- 4H-SiC in P63mc, Cl on C's site next to P on Si's site, 4H polytype, charge +1, spin 1/2, on the hexagonal site of C and the hexagonal site of Si, about Cs symmetry, nucleus: Cl with 3 Si at 2.20 to 2.46 Å, part of the defect, 2.46 Å from the atom with the most spin: PBEsol on HSE06 geometries (remark: the isotropic part lacks core polarization; in a test radical the isotropic part was over 25% off the all-electron value) isotropic ³⁵Cl hyperfine coupling a 77.1 MHz, axial ³⁵Cl hyperfine coupling b (A∥ = a + 2b) 2.21 MHz